Calculations on the reaction MoF5* + H2 → MoHF4* + HF on methylated amorphous SiO₂ model of SiOCH (2.8 × 10¹⁴ Si-CH₃/cm², 1.4 × 10¹⁴ OH/cm²) following chemisorption by O-H* + MoF₆ → O-MoF₅* + HF (supercell area of 1.45 nm²) with r2SCAN+rVV10 (remark: not checked against measurements; one patch of a glass that a learned potential made; the slab may have a lower form) yield an activation barrier (from the adsorbed state) of 1.56 eV, a transition-state energy (relative to the separated reactants) of 1.48 eV, a reaction energy (from the separated reactants to the adsorbed products) of 0.78 eV, a reaction energy (from the separated reactants to the separated products) of 1.38 eV and a desorption energy of the gaseous product of 0.60 eV. Calculations on the reaction CH3* + H* → CH4(g) (recombinative desorption) at the two atoms of one dimer (Si-CH3 and Si-H) on H/Si(001)-(2×1), H-covered everywhere but the reaction site (surface supercell of 2.36 nm²) with r2SCAN+rVV10 (remark: this method missed its lab check on barriers) yield an activation barrier of 2.91 eV and a reverse barrier (from the adsorbed products) of 1.07 eV.